orthorhombic AsGaPTl in No. 25, +1% strain applied along the [001] axis / PBEsol (remark: without LO-TO splitting) / highest zone-center phonon frequency 310 cm-1
monoclinic AlCu2InO4 in No. 10 / PBE / density 5.664 g/cm³ / mean distance to the nearest neighbour 1.910 Å / lattice constant a 5.475 Å / lattice constant b 3.103 Å / lattice constant c 6.043 Å / β of the conventional cell 108.1 °
RbAu3Se2 in P-3m1, +1.5% uniaxial strain along [0001] / WC / calculated band gap 1.06 eV
rhombohedral GaInO4Zn in No. 160, -1.2% strain applied along the [0001] axis / BLYP / volume 12.6 Å³/atom
Ba3AlAs3 in Cmce, +2.25% shear strain between [010] and [001] / MACE-MPA-0 (machine-learned potential) / energy relative to the unstrained cell 0.833 meV/atom / shear stress 0.361 GPa
cubic Br6K2Sn in No. 225 / r2SCAN / volume 33.4 Å³/atom
WZ InP, sheared by +6.75% between the [11-20] and [1-100] axes / Vashishta (force field) / energy relative to the unstrained cell 10.49 meV/atom / shear stress 1.775 GPa
hexagonal SSeSn in No. 186, (0001) in-plane biaxial strain of +1.5% / PBE+D3(BJ) / energy relative to the unstrained cell 4.253 meV/atom / mean in-plane stress, positive in tension 1.854 GPa
tetragonal Ba2O6TiW in No. 123 / LAK / density of states within about 0.2 eV of the Fermi level 0.281 states/eV per atom
monoclinic As3Cl3Te2W4 in No. 6 / PBE+D3(BJ) / formation energy -0.04 eV/atom
tetragonal CSi6Sn in No. 111 / PBE / density 3.270 g/cm³ / mean distance to the nearest neighbour 2.175 Å / lattice constant a 5.378 Å / lattice constant c 5.254 Å / mean distance from the C site to its 4 nearest neighbours 2.027 Å
GeSi2N4 in P21/m, +1.6% uniaxial strain along [010] / GFN1-xTB (tight binding) / energy relative to the unstrained cell 2.718 meV/atom / uniaxial stress, positive in tension 4.642 GPa
SSeW, free-standing 2D crystal, biaxially strained in plane by -1.2% / PET-OMAD-S (machine-learned potential) (remark: without LO-TO splitting) / highest zone-center phonon frequency 421 cm-1
cubic BiTi in No. 225, with the lattice vectors of ScBi / PBEsol / net magnetic moment 0.36 μB/atom
cubic GaGe3 in No. 225 / PET-OMat-S (machine-learned potential) / volume 19.3 Å³/atom
trigonal HgSe2Zn in No. 156 / PBEsol / lattice constant a 4.145 Å / lattice constant c 6.877 Å / density 6.880 g/cm³ / mean distance to the nearest neighbour 2.503 Å / shortest distance from Se to its first shell of neighbours 2.442 Å / longest distance from Se to its first shell of neighbours 2.628 Å